Simulation summary

When hydroxylated α-Al2O3(1-102), with 4.1 terminal OH and 4.1 bridging OH per nm², after adsorbing 4.9 HCl per nm² (1.22 nm² cell) is calculated with RPBE//r²SCAN+rVV10 (remark: the starting surface has a lower form), the E_vac(modified) − E_vac(unmodified), each relative to the potential deep in the slab is 1.39 eV.